4H-CSi, B_{Si}–C_{Si} complex, 4H, q = 0, C1 defect symmetry by RPBE at r2SCAN's lattice (remark: further local modes may be missing) => smallest bond length r(C–C) in the defect center 1.576 angstrom, interatomic distance d_B–C from the defect B, averaged over 3 adjacent C atoms 1.646 angstrom